r2SCAN+rVV10 with HSE06 band edges run on CH10AlFN2O6P2 (Cmcm), Si on Al's site, in equilibrium with the phases into which the crystal would decompose finished: defect formation energy at mid-gap = 0.74 eV
r2SCAN + spin-orbit coupling run on PbMnI₄ (No. 12) finished: magnetocrystalline anisotropy coefficient = 0.0077 MJ/m³, magnetocrystalline anisotropy (MCA) = 0.011 meV per magnetic atom
r2SCAN+U run on CrGeIrO₆ (No. 102) finished: main component Vzz of the EFG tensor at Cr = -1.95 ×10²¹ V/m²
r2SCAN+rVV10 run on CeGaBr (P-3m1) finished: Bader partial charge averaged over Ce sites = 1.57 e, Bader partial charge averaged over Ga sites = -0.85 e, Bader partial charge averaged over Br sites = -0.72 e
r2SCAN + spin-orbit coupling run on Ca₃Mn₂O₆ (No. 139) finished: μ_orb of Mn (spins ∥ [1 1̄ 0]) = -0.002 μ_B
DFT-HSE06 run on 3R-AgCrO₂ finished: calculated energy gap = 3.13 eV [lab value: band gap = 1.68 eV]
DFT-r2SCAN run on NbMnPt2 (P4/mmm) finished: main component Vzz of the EFG tensor at Pt = -2.06 ×10²¹ V/m², ηQ(Pt) = 0.05
DFT-r2SCAN run on CsSi(P2O7)F (P21) finished: √⟨u_a²⟩ of Cs at 298 K = 0.133 Å, b-axis RMS displacement of Cs at 298 K = 0.139 Å, rms displacement of Cs along c at 298 K = 0.144 Å, √⟨u_a²⟩ of Si at 298 K = 0.065 Å, b-axis RMS displacement of Si at 298 K = 0.079 Å, rms displacement of Si along c at 298 K = 0.091 Å